First-principles data

Within one-shot HSE06 on r2SCAN+rVV10 orbitals and geometries, a self-supporting (101)-cut sheet of orthorhombic HfO2 (polar space group Pmn2_1, No. 31) made up of 8 layers of cations (orientation given for a 3.4 × 5.1 × 3.8 Å bulk cell, uncapped, face labels follow the film's initial, as-cut polarization) (remark: not checked against measurements) is found to have a parent bulk phase energy with the monoclinic (P21/c) bulk set to zero of 136.2 meV per cation.

A titanium dopant on a copper site (TiCu) in cuprite (cuprous oxide) was studied in HSE (remark: this method missed its lab check on levels), where its zero-phonon energy for electron capture at a centre of charge +2 equals 1.56 eV, its structural relaxation energy after a defect of charge +2 captures an electron equals 0.34 eV, its average phonon energy for electron capture in charge state +2 equals 47 meV, its classical electron capture barrier ΔEb (initial charge +2) equals 1.09 eV, its Eem (radiative e⁻ capture, initial charge +2) equals 1.22 eV and its FWHM at 300 K of the luminescence from electron capture by a centre of charge +2 equals 0.35 eV.

F dopant on the O site at the 180° (010) domain wall in orthorhombic Pca2_1 Hf0.5Zr0.5O2 (with the tetragonal pattern reversed and the polar layers in register, which is locally Pbca, cations ordered in planes that alternate along c, charge +1, defect at (0.25, 0.75, 0.25) of the non-polar parent's cell, 3-fold O site, one defect per 53 Å² of wall) was studied in HSE06 on r2SCAN+rVV10 geometries (remark: not checked against measurements; uncorrected for its images' field, which can attract the wall), where its E_bind (defect–wall, positive when attractive) equals 0.001 eV and its absolute energy difference between the two domains equals 0.001 eV.

gaseous tBuCHO⁺ (doublet, cation of: 2,2-dimethylpropanal) was studied in ωB97X-D3(BJ), where its shortest C–H bond distance equals 1.099 Å, its longest C–H bond length equals 1.116 Å, its length of the shortest C-C bond equals 1.514 Å, its longest bond distance R(C–C) equals 1.700 Å and its bond length r(C-O) equals 1.167 Å.

A silicon dopant on an aluminum site neighboring a carbon dopant on an oxygen site (SiAl–CO) in sapphire (alumina) (charge -1, C1 symmetry, atom: the defect's Si, with 1 C and 5 O as neighbours) was studied in r²SCAN, where its on-site IFC along the stiffest principal axis (rest of the lattice fixed) equals 37.7 eV/Å², its self-force constant along the middle principal axis with the rest of the lattice frozen equals 20.0 eV/Å² and its lowest eigenvalue of the single-atom Hessian (all other atoms frozen) equals 15.0 eV/Å².

Within scalar-relativistic PBE0, the Sc + As system (two neutral atoms in free space) (lowest electronic state found, classical scattering, repulsive part of the potential, vs. center-of-mass energy) (remark: not checked against measurements) is found to have a transport cross-section σtr at E = 100 eV of 3.86 Å², a transport cross-section σtr at E = 300 eV of 2.30 Å², a transport cross-section σtr at E = 1000 eV of 1.14 Å² and a transport cross-section σtr at E = 3000 eV of 0.567 Å².

Within transition-state theory with Eckart tunneling on ωB97M-V//ωB97X-D3(BJ), the gas-phase oxidative addition Ru(chd)(CO)2 + HCl → RuH(chd)Cl(CO)2 (chd: 1,3-cyclohexadiene) (remark: this method missed its lab check on rates; part of the path wasn't followed, so the barrier may be higher; a lower saddle may exist; overstated, as the saddle lies below the reactants; may be far slower at low pressure) is found to have a log10(k∞/cm³ molecule⁻¹ s⁻¹) at 100 °C of -10.7, a log10(k∞/cm³ molecule⁻¹ s⁻¹) at 200 °C of -11.3, a log10(k∞/cm³ molecule⁻¹ s⁻¹) at 300 °C of -11.6 and a log10(k∞/cm³ molecule⁻¹ s⁻¹) at 400 °C of -11.9.

The reaction O-H* + hexyne → O-(hexyne·H)* (hexyne = 3-hexyne) on OH-terminated amorphous SiO2 (4.1 OH nm⁻²) (lateral cell area 1.45 nm², under 10 Pa of gas) was studied in transition-state theory on HSE06-D3(BJ)//r2SCAN+rVV10 (remark: r2SCAN+rVV10 missed its lab check on sticking probabilities; one patch of a glass that a learned potential made; the slab has a lower form), where its log10 of the site-normalised net rate (s⁻¹) at 150 °C, parallel reactions not considered equals -11.0, its log10 of the site-normalised net rate (s⁻¹) at 250 °C, parallel reactions not considered equals -9.2, its log10 of the site-normalised net rate (s⁻¹) at 350 °C, parallel reactions not considered equals -7.9 and its log10 of the site-normalised net rate (s⁻¹) at 450 °C, parallel reactions not considered equals -7.0.

Within rev-vdW-DF2, CHCHC on the Ni/Si-terminated NiSi(010) surface (b < a < c setting) is found to have a net QTAIM charge on the adsorbate of -2.19 e, an adsorption-induced work function shift Δφ for a surface area of 1.16 nm² per adsorbate of -0.34 eV and a highest harmonic vibrational frequency of the adsorbate of 3008 cm^-1.

Within ωB97X-D3(BJ), gaseous Nb(NtBu)F2⁻ (singlet, anion of: (tert-butylimido)difluoroniobium) is found to have a Hirshfeld charge on Nb of 0.27 e, a total Hirshfeld charge of the NC(CH₃)₃ imido fragment of -0.55 e and a Hirshfeld charge per F atom of -0.36 e.

An In atom (bonded to 5 O; 3.98 Å from the defect) at interstitial H (charge +1; as a hydroxyl; nearest metals Ga at 2.4 Å, In at 2.6 Å, In at 2.6 Å, In at 2.9 Å and In at 3.2 Å) in amorphous In-Ga-O with In:Ga = 1:1 was studied in HSE06 on r2SCAN geometries (remark: such values missed their lab check, which had only other elements; a learned potential made the glass), where its ¹¹⁵In NMR quadrupolar coupling parameter C_Q equals 276 MHz.

Within r²SCAN, a Zn atom (bonded to 4 O; 3.25 Å from the defect) at an O vacancy (charge 0; the missing O was bonded to 2 In and 1 Ga; nearest metals Ga at 1.9 Å, In at 1.9 Å, In at 2.4 Å, Zn at 3.3 Å and Zn at 3.4 Å) in low-density amorphous InGaZnO4 (4.75 g/cm³) (remark: such values missed their lab check; a learned potential made the glass; the structure isn't a minimum in HSE06) is found to have an electric quadrupole interaction constant C_Q(⁶⁷Zn) of 38.6 MHz and a η (EFG) of 0.74.